Calculated properties

DFT (r2SCAN) predicts that interstitial Pd in MgB9N (R-3m) has an interstitial palladium binding energy of -3.76 eV, an effective volume of one added palladium atom of 14.4 Å3 and a change in total magnetization of the cell upon insertion of one Pd atom of 0.00 μB.
HSEsol predicts that rhombohedral strontium niobium oxide (Sr<sub>3</sub>Nb<sub>2</sub>O<sub>8</sub>) (R-3m) has a volume of 15.2 Å3/atom.
DFT (r2SCAN) predicts that the (012) surface of Ca2GaSnN (P21/m) has an IP of 3.46 eV.
r2SCAN+rVV10 predicts that AgC2S2O6F6 (P-1) has a maximum local moment m<sub>max</sub> of 0.48 μB, a magnetization of 0.00 T and an energy advantage of parallel spin alignment over the best alternative arrangement of -41 meV per magnetic atom.